Calculated properties

orthorhombic GaMgO4Sc [Imma] | LDA (remark: doubtful: it includes the strain energy of another functional's geometry) | formation energy: -3.10 eV per atom
tetragonal Cd2GeSe4 [I-42m], biaxial ε∥ = +0.8%, (001) plane | CAM-B3LYP+SOC | calculated band gap: 4.61 eV